According to r2SCAN meta-GGA, monoclinic SrNi4P6 (C2/c, No. 15) has a Vzz at the Sr nucleus of -3.36 ×10²¹ V/m², an EFG asymmetry (Sr) of 0.90, a magnitude of e²qQ/h at the Sr site of 24.8 MHz and a highest Sr NQR frequency of 3.85 MHz.
According to r2SCAN meta-GGA, aeschynite-type calcium metatantalate has an effective electron mass in the b direction of 0.87 m0, an a-axis electron effective mass of 1.5 m0 and an effective electron mass in the c direction of 7.2 m0.
According to r2SCAN meta-GGA, orthorhombic K2ZnSi4O10 (P212121, No. 19) has a hole effective mass along a of 14 m0, an effective hole mass parallel to b of 22 m0 and an effective mass of holes in the c direction of 39 m0.
According to r2SCAN meta-GGA, monoclinic KMoSbO5 (P21/c, No. 14) has an average atomic basin volume of potassium from Bader analysis of 19.5 Å^3, an average atomic basin volume of molybdenum from Bader analysis of 11.4 Å^3, an average atomic basin volume of antimony from Bader analysis of 22.4 Å^3 and an average atomic basin volume of oxygen from Bader analysis of 17.6 Å^3.
According to r2SCAN meta-GGA, rhombohedral MgTi3Ni4 (R-3m, No. 166) has a net spin moment of 0.00 μB per atom.
At the r2SCAN meta-GGA level, monoclinic K3PmSm2O6 (C2/m, No. 12) (remark: 4f levels left out) shows a formation energy relative to the convex hull of 0.0 meV/atom and a D_calc of 5.31 g/cm3.
According to r2SCAN meta-GGA, Sr2Ag2In3 (C2/m) has a Drude plasma frequency of 4.22 eV, a Fermi velocity vF (rms) of 6.80 ×10⁵ m/s, a product of resistivity and mean free path of 20.7 ×10⁻¹⁶ Ω m², an ωp,min of 3.47 eV, a maximum plasma frequency of 4.71 eV and a resistivity–mean free path product along the best axis of 17.1 ×10⁻¹⁶ Ω m².
At the r²SCAN + spin-orbit coupling level, triclinic C18H30Br2N6O8 (P-1, No. 2) shows a spin splitting of the valence band of 0.00 meV, a spin-splitting parameter α of the valence band of 0.00 eV Å, a spin splitting ΔCB of 0.00 meV and a k-linear conduction-band spin-splitting coefficient of 0.00 eV Å.
At the r²SCAN+rVV10 level, monoclinic CaAu2Cl8 (C2/c, No. 15) shows a Vzz at the Ca nucleus of 0.81 ×10²¹ V/m², an EFG asymmetry (Ca) of 0.02, a magnitude of e²qQ/h at the Ca site of 0.800 MHz and a highest Ca NQR frequency of 0.171 MHz.
At the r2SCAN meta-GGA level, cubic CaAu3Ga (Pa-3, No. 205) shows an imaginary part of the interband dielectric function at 3 eV of 8.3 and an imaginary part of the interband dielectric function at 5 eV of 5.3.
At the r²SCAN + spin-orbit coupling level, orthorhombic Sr2HgSbP (Cmc21, No. 36) shows a spin splitting of the valence band of 16 meV, a spin-splitting parameter α of the valence band of 0.57 eV Å, a spin splitting ΔCB of 21 meV and a k-linear conduction-band spin-splitting coefficient of 0.75 eV Å.
At the r2SCAN meta-GGA level, NiCu4Zn4 (I4/mmm) shows a reflectance at 450 nm of 58 %, a reflectance at 550 nm of 67 %, a reflectance at 633 nm of 73 % and a reflectance at 650 nm of 73 %.